ordered Ta0.5Nb0.5W3S6Se2 (Imm2, orthorhombic) by rVV10 → ΔEf -0.83 eV atom⁻¹